First-principles data

When MgCd2SnO4 (P3m1) is calculated with r²SCAN, the ΔE$_f$ is -1.44 eV per atom.
We ran GGA-PBEsol on Fe$_2$Co$_3$Pd$_3$ (R$\bar{3}$m, rhombohedral) and found that its ΔE$_f$ is 0.10 eV per atom.
When PSeS (C2/m, monoclinic) is calculated with vdW-DF-C09, the ΔE$_f$ is -0.10 eV per atom.
When alpha-SnO is calculated with r²SCAN (remark: doubtful: it includes the strain energy of another functional's geometry), the ΔE$_f$ is -1.39 eV per atom. Experimentally, SnO (P4/nmm) has a formation enthalpy of -1.4547 eV/atom (tetragonal, 298 K).
When AlB$_2$As$_3$ (P$\bar{6}$m2, hexagonal) is calculated with MACE-MPA-0 (machine-learned potential) (remark: doubtful: it includes the strain energy of another functional's geometry), the ΔE$_f$ is 0.27 eV per atom.
When Sn2Pb3Ge5 (R3m) is calculated with r²SCAN (remark: doubtful: it includes the strain energy of another functional's geometry), the ΔE$_f$ is 0.16 eV per atom.
When HfZrNbN$_3$ (Imm2, orthorhombic) is calculated with GGA-PBEsol, the ΔE$_f$ is -1.74 eV per atom.
When Pt$_2$PdNiSi$_4$ (Pm, monoclinic) is calculated with GGA-PBEsol, the ΔE$_f$ is -0.67 eV per atom.
When WVP$_2$Cl$_2$ (P$\bar{6}$m2, hexagonal) is calculated with GGA-PBE (remark: doubtful: it includes the strain energy of another functional's geometry), the ΔE$_f$ is -0.01 eV per atom.
We ran DFT-LDA on thortveitite-type Mg$_2$As$_2$O$_7$ (remark: doubtful: it includes the strain energy of another functional's geometry) and found that its ΔE$_f$ is -1.95 eV per atom.
We ran r²SCAN on Nb2O5 (Pbam) (remark: doubtful: it includes the strain energy of another functional's geometry) and found that its ΔE$_f$ is -2.84 eV per atom. When Nb2O5 (phase not stated) is measured, the formation enthalpy is -2.82 eV/atom (298 K, combustion calorimetry).
We ran GGA-PBEsol on NbTa$_2$C$_3$ (P$\bar{3}$m1, trigonal) and found that its ΔE$_f$ is -0.66 eV per atom.
We ran GGA-PBEsol on Ru$_4$AsP (P4mm, tetragonal) and found that its ΔE$_f$ is -0.12 eV per atom.
When HfZrTi2O8 (Cm) is calculated with GGA-PBE, the ΔE$_f$ is -3.27 eV per atom.
We ran GGA-PBEsol on InLiSe (P4/mmm) and found that its ΔE$_f$ is -0.48 eV per atom.
When cubic SrZrO3 (Pm-3m) is calculated with SevenNet-0 (machine-learned potential), the ΔE$_f$ is -3.22 eV per atom. Measurements on SrZrO3 (Pnma) find a formation enthalpy of -1767.3 kJ/mol (298 K).
We ran GGA-PBE on NbCrSn (Ima2, orthorhombic) and found that its ΔE$_f$ is 0.17 eV per atom.
We ran revTPSS on cubic PbHfO3 (Pm-3m) (started as Pm-3m) and found that its ΔE$_f$ is -2.58 eV per atom.
We ran GGA-PBE on LiCaAgAl (F-43m) and found that its ΔE$_f$ is -0.17 eV per atom.
When CdHg$_2$Te$_3$ (Cm, monoclinic) is calculated with r²SCAN (remark: doubtful: it includes the strain energy of another functional's geometry), the ΔE$_f$ is -0.31 eV per atom.
We ran SevenNet-l3i5 (machine-learned potential) on Na$_2$TaNbO$_6$ (R$\bar{3}$, rhombohedral) and found that its ΔE$_f$ is -2.53 eV per atom.
When ScN (Fm$\bar{3}$m, cubic) is calculated with GGA-PBEsol, the ΔE$_f$ is -2.11 eV per atom. In the lab, it shows a formation enthalpy of -68 kcal/mol (298 K).
We ran DFT-LDA on In2GaBN4 (Pm) (remark: doubtful: it includes the strain energy of another functional's geometry) and found that its ΔE$_f$ is -0.33 eV per atom.
We ran PBE+D3(BJ) on MoReS4 (P-6m2) and found that its ΔE$_f$ is -0.69 eV per atom.